Calculated properties

compound; symmetry; method; remark; magnetic moment [μB/atom]
triclinic Al7 O48 Ru1 W12; P1; r2SCAN; the magnetic order is undecided; 0.01
monoclinic Ga1 Mn1 Ni3; C2/m; r2SCAN; -; 0.98
orthorhombic Sm2 Te3; Pnma; r²SCAN+rVV10; 4f moments left out; 0.00
monoclinic Sb5 Te1 Y6; C2/m; r²SCAN+rVV10; -; 0.00